{"compound": "BiCuSeO", "space_group": "P4/nmm", "system": "As substituting for Se, 1 in 8", "method": "DFT-PBE", "unit-cell parameter a [Å]": 3.952, "unit-cell parameter c [Å]": 9.154, "average of the 4 shortest interatomic distances from the doping site [Å]": 2.460, "per-atom volume change ΔV/V0 [%]": 0.407}
{"compound": "NiCu₄", "space_group": "R3̄m, rhombohedral", "method": "EAM (force field)", "remark": "without LO-TO splitting", "highest-frequency Γ mode without LO–TO splitting [cm^-1]": 255}
{"compound": "ordered MgS₀.₅Se₀.₅", "space_group": "P4̄m2, tetragonal", "system": "neutral antisite S on the Se sublattice, supercell of 32 atoms", "method": "DFT-PBE", "average outward displacement of the defect's nearest neighbors [Å]": -0.093, "maximum displacement of a host atom from its unrelaxed position [Å]": 0.093}
{"compound": "CdSe", "space_group": "Fm3̄m, cubic", "method": "DFT-PBEsol", "mean magnitude of the group velocity on the Fermi surface [10⁵ m/s]": 4.428}
{"compound": "Mg₂ZnO₃ (100) surface", "space_group": "C2/m, monoclinic", "system": "slab thickness = 19.2 Å", "method": "PBE+D3(BJ)", "EA [eV]": 2.9}
{"compound": "AgCuCd", "space_group": "Imma, orthorhombic", "method": "DFT-PBEsol", "unit-cell parameter a [Å]": 4.983, "unit cell dimension b [Å]": 5.497, "unit-cell parameter c [Å]": 7.178, "crystallographic density Dx [g/cm^3]": 9.591, "average distance from each atom to its closest neighbor [Å]": 2.665, "average distance from Cd to its 16 nearest neighbors [Å]": 3.076}
{"compound": "PbGeO₃", "space_group": "C2/m, monoclinic", "experiment": "PbGeO3 (phase not stated): optical gap 3.94 eV (powder, nanostructure, flower-like microstructures of nanorods 100-300 nm wide, optical absorption edge)", "method": "DFT-HSE06", "theoretical width of the largest electronic gap close to EF [eV]": 2.005, "theoretical energy gap between occupied and unoccupied states [eV]": 2.005}
{"compound": "Ba2SrHf3O9", "space_group": "Cmmm", "system": "Cl substituting for O (site 4 of 4), 1 in 18", "method": "DFT-PBE", "remark": "doubtful", "energy of substitution [eV]": 4.6}